Calculated properties

AlB2-type ScB2 (P6/mmm); DFT-PBEsol; unit-cell parameter a: 3.128 Å; cell length c: 3.489 Å; mass density: 3.739 g/cm^3; ⟨d_NN⟩: 2.041 Å; average distance between Sc and its 12 nearest neighbours: 2.511 Å; vs measured: a = 3.146, c = 3.517 Å (AlB2 type), density 3.67 g/cm³ (hexagonal, theoretical density)
β-NaN3; DFT-PBEsol; unit-cell parameter a: 3.644 Å; cell length c: 15.28 Å; mass density: 1.843 g/cm^3; ⟨d_NN⟩: 1.513 Å; vs measured: a = 3.646, c = 15.214 Å (F5_1, trigonal), density 1.846 g/cm³ (F5_1, trigonal)